First-principles data

[MS2] Ga3Al2InN3P3 (P31m), +3% biaxial strain in the (11-20) plane: total energy per atom referenced to zero strain = 19.75 meV atom⁻¹, avg. in-plane stress (+ = tension) = 6.313 GPa
[GGA-PBE] trigonal BeGeBi2 (P3m1): electronic density of states near the Fermi level (within about 0.2 eV) = 0.175 states/eV per atom, average band velocity magnitude at EF = 5.183 10⁵ m/s
[r²SCAN] PtAu (P-6m2): electronic density of states near the Fermi level (within about 0.2 eV) = 0.467 states/eV per atom, average band velocity magnitude at EF = 7.930 10⁵ m/s
[PET-OMAD-S+D3(BJ) (machine-learned potential)] Sc2GaAl3N6 (Cm): formation energy from the elements = -1.43 eV per atom
[AM05] hexagonal dihafnium sulfide (Hf2S) (P6_3/mmc): electronic density of states near the Fermi level (within about 0.2 eV) = 0.447 states/eV per atom
[GGA-PBEsol] Mg3SeTe2 (P-3m1): electron effective mass m* = 0.23 mₑ
[GGA-PBE] GdLaBr6, nanosheet: net spin moment = 0.88 Bohr magnetons per atom
[r²SCAN] trigonal Y3Si2Br (P-3m1) (remark: doubtful: it includes the strain energy of another functional's geometry): formation energy from the elements = -1.07 eV per atom